First-principles data

Task: estimate the r2SCAN, with independent particles result for Al3FeMg3Ge2 in P-62m.
Answer: extinction coefficient k of the film at 248 nm 3.20 and film refractive index at 248 nm 1.12

Task: estimate the r2SCAN, with independent particles result for Zn3Sr2Si in Fmmm.
Answer: extinction coefficient k of the film at 248 nm 1.86 and film refractive index at 248 nm 1.42

Task: estimate the r2SCAN, with independent particles result for Mg2Pb in P-62m.
Answer: extinction coefficient k of the film at 248 nm 2.59 and film refractive index at 248 nm 0.63

Q: What does r2SCAN+rVV10 with the gap of HSE06, with independent particles give for CuHoPbSe3 in Pnma?
A: The extinction coefficient k of the film at 248 nm is 2.13 and the film refractive index at 248 nm is 2.69.